| compound | symmetry | system | method | result |
|---|---|---|---|---|
| Co2TiSi2 | I4/mmm | - | DFT (r2SCAN) | ΔEf -0.6 eV/atom |
| Si4C3Ge | I-42m | at 5 GPa | hybrid DFT (HSE06) | theoretical lowest direct bandgap 0.758 eV |